DFT results

| formula | space group | theory | remark | formation energy [eV/atom] |
|---|---|---|---|---|
| CuScSe2 | I-42d, #122 | PET-OMat-S (machine-learned potential) | - | -0.97 |
| TiSiO4 | P2/c | DFT (PBE) | doubtful: it includes the strain energy of another functional's geometry | -2.75 |
| NaZnSb | P4/nmm | r2SCAN meta-GGA | - | -0.41 |
| Ta4MoWC2N4 | Cm, #8 | DFT (PBEsol) | - | -0.96 |